Calculated properties

Calculations on RhAl8(0 0 1) (space group I4/mmm, No. 139) (7.9 Å film) with rev-vdW-DF2 yield an electron work function of 4.5 eV.
With DFT-HSE06, we obtain for Mn2IrRh2PtAl2 (space group P-4m2, No. 115) a magnetic moment of 1.2 μB per atom.